Simulation summary

monoclinic AlBiSe2 (No. 15) / r2SCAN+rVV10 / formation energy -0.68 eV per atom
triclinic MnPS4 (No. 2) / r2SCAN+rVV10 / formation energy -0.55 eV per atom
La8AsTe4S3 (R-3m) / r2SCAN+rVV10 / formation energy -2.09 eV per atom
orthorhombic Sn3Pd2Sr3 (No. 63) / r2SCAN / formation energy -0.76 eV per atom
monoclinic FeCeCsS3 (No. 11) / r2SCAN+rVV10 / formation energy -1.58 eV per atom
monoclinic Pd2IrSc8 (No. 12) / r2SCAN / formation energy -0.60 eV per atom
hexagonal AuLuS2 (No. 194) / r2SCAN+rVV10 / formation energy -1.43 eV per atom
cubic SnIrRuMg (No. 216) / r2SCAN / formation energy -0.32 eV per atom
hexagonal TiHfSbP (No. 186) / r2SCAN / formation energy -1.06 eV per atom
LiLa2CuO2Te2 (P-4m2) / r2SCAN / formation energy -2.30 eV per atom
Sr2Cu5Ga4 (Fmmm) / r2SCAN / formation energy -0.26 eV per atom
orthorhombic PrAsS (No. 62) / r2SCAN / formation energy -1.80 eV per atom
Tl2Zn2Si8O19 (C2) / r2SCAN / formation energy -2.64 eV per atom
tetragonal InRhY2 (No. 123) / r2SCAN / formation energy -0.74 eV per atom
cubic Sn12Au4La (No. 204) / r2SCAN / formation energy -0.21 eV per atom
orthorhombic U3B2C4 (No. 71) / r2SCAN / formation energy -0.44 eV per atom
orthorhombic ZnCuY (No. 62) / r2SCAN / formation energy -0.35 eV per atom
Li4PuO5 (I4/m) / r2SCAN / formation energy -2.46 eV per atom
monoclinic CuAgF3 (No. 14) / r2SCAN / formation energy -1.57 eV per atom
trigonal Rh2BaO6 (No. 162) / r2SCAN / formation energy -1.32 eV per atom
Y2AgS (Cmcm) / r2SCAN / formation energy -1.29 eV per atom
monoclinic Y6C2NS3 (No. 12) / r2SCAN / formation energy -1.75 eV per atom
monoclinic Ti2CrTe6 (No. 12) / r2SCAN+rVV10 / formation energy -0.68 eV per atom
triclinic C10H12N2O2S (No. 2) / r2SCAN+rVV10 / formation energy -0.22 eV per atom